Simulation summary

HSE06 run on nitrogen dangling bond with two Ga neighbours and one Al neighbour plus an added F atom, near the interface of Si3N4 grown on the polar faces of Al0.25Ga0.75N, d = 1.1 Å into Al0.25Ga0.75N, interface 2: N-polar Al0.25Ga0.75N(000-1)/Si3N4 (remark: one site in one model; the passivant doesn't stay bonded at the defect; the defect moves or rebonds away from this site; its depth differs with its charge; this method missed its lab check) finished: A_iso(14N) of the atom with the highest spin population, q = -1 = 27.0 MHz
HSE06 run on Ga vacancy with added 2 H near the interface of Al2O3 on GaN(0001), d = 0.8 Å into GaN, interface 1: Ga-polar GaN(0001)/Al2O3 (remark: one site in one model; this method missed its lab check) finished: A_iso(14N) of the atom with the highest spin population, q = +3 = 21.2 MHz
HSE06 run on V_Ga near the SiO2/(1-100)-oriented GaN interface, 3.4 Å inside the GaN layer from interface no. 2, 4-fold N coordination (remark: one site in one model; this method missed its lab check) finished: A_iso(14N) of the atom with the highest spin population, q = -2 = 39.1 MHz